{"formula": "AgMgInTe3", "sg": "C2221", "xc": "r²SCAN+rVV10", "ΔE_f [eV/atom]": -0.55}
{"formula": "Bi4Ru6O19", "sg": "R3", "case": "no spin", "xc": "DFT (r2SCAN)", "ΔE_f [eV/atom]": -1.13}
{"formula": "SnO", "sg": "No. 64", "xc": "vdW-DF3-opt2", "ΔE_f [eV/atom]": -1.31, "measured": "SnO (P4/nmm): formation enthalpy = -280.7 kJ/mol (298 K)"}
{"formula": "MgC₂", "sg": "No. 136", "xc": "hybrid DFT (HSE06)", "ΔE_f [eV/atom]": 0.41, "measured": "formation enthalpy = 21 kcal/mol (298 K)"}
{"formula": "Nb₁₅SnBa₂₄O₆₄", "sg": "No. 160", "xc": "DFT (r2SCAN)", "ΔE_f [eV/atom]": -3.09}
{"formula": "BaLaCo4As4", "sg": "P4/mmm", "xc": "DFT (r2SCAN)", "ΔE_f [eV/atom]": -0.69}
{"formula": "La3Zn3Si2", "sg": "Cmcm", "xc": "DFT (r2SCAN)", "ΔE_f [eV/atom]": -0.56}
{"formula": "AuNa₂", "sg": "No. 140", "xc": "DFT (r2SCAN)", "ΔE_f [eV/atom]": -0.29}